Pm4S3 (space group R-3m), element: F
functional: r2SCAN+rVV10
remark: 4f levels left out
mean binding energy of F in the voids: 5.75 eV per atom
swelling on filling with F: 2.3 %
F atoms taken up per formula unit: 2
energy above rivals once filled with F: 90 meV per atom
mean binding energy of the F that fills it: 5.75 eV

Ac3SbSe2 (space group P6_3/mmc), element: F
functional: r2SCAN+rVV10
mean binding energy of F in the voids: 5.89 eV per atom
swelling on filling with F: 2.3 %
energy above rivals once filled with F: 41 meV per atom
mean binding energy of the F that fills it: 5.89 eV
size of the change of volume for each F atom added: 4.7 Å³

Y4ScNi2Bi (space group I4/mcm), element: F
functional: r2SCAN
mean binding energy of F in the voids: 5.82 eV per atom
swelling on filling with F: 2.6 %
F atoms taken up per formula unit: 1
energy above rivals once filled with F: 36 meV per atom
mean binding energy of the F that fills it: 5.82 eV

Gd4SbSe3 (space group I4/mmm)
functional: r2SCAN+rVV10
mean binding energy of F in the voids: 4.96 eV per atom
swelling on filling with F: 9.1 %
energy above rivals once filled with F: 152 meV per atom
mean binding energy of the F that fills it: 4.96 eV
size of the change of volume for each F atom added: 4.7 Å³